LDA predicts that Lu2GaScO6 in P-6m2 (+1.5% [11-20]/[1-100] shear strain) has a hole mass (harmonic mean over directions) of 1.403 m_e, an energy relative to the unstrained cell of 0.584 meV/atom and a shear stress of 1.030 GPa.
GLLB-SC predicts that InNbC2 in P63mc (biaxial ε∥ = -3%, (0001) plane) has a hole mass (harmonic mean over directions) of 1.030 m_e.
PBE gives ordered Hf0.25Zr0.75S2 in Amm2 a hole mass (harmonic mean over directions) of 0.385 m_e.
PBEsol gives ordered Ba0.5Sr0.5TiO3 in Fm-3m (remark: doubtful) a hole mass (harmonic mean over directions) of 1.106 m_e.
PBE predicts that ordered Ga0.5Al0.5N in Cm (+2% biaxial strain in (001), no Poisson relaxation) has a hole mass (harmonic mean over directions) of 0.545 m_e, an energy relative to the unstrained cell of 11.44 meV/atom and a mean in-plane stress, positive in tension of 8.009 GPa.
optB88-vdW gives ordered WS1.75Se0.25 in P3m1 (uniaxial strain ε = -2% along [11-20]) a hole mass (harmonic mean over directions) of 0.976 m_e.
LDA gives Ge2SiN4 in I-42d (-2% biaxial strain in the (001) plane) (remark: doubtful) a hole mass (harmonic mean over directions) of 1.381 m_e.
r²SCAN gives ordered MgSn0.5Si0.5N2 in C2 (remark: doubtful) a hole mass (harmonic mean over directions) of 4.085 m_e.